{"compound": "intermetallic Mg₃Y₃Pt₂Al(10-10)", "space_group": "P-62m, hexagonal", "system": "19.3 Å thick film", "method": "mBEEF", "work function φ [eV]": 3.27}